First-principles data

Calculations on monoclinic AgAsO2 (space group C2) with AM05 yield a calculated Eg^dir of 2.521 eV.
With hybrid DFT (HSE06), we obtain for trigonal ZrSiC2 (space group P3m1) a calculated Eg^dir of 1.884 eV.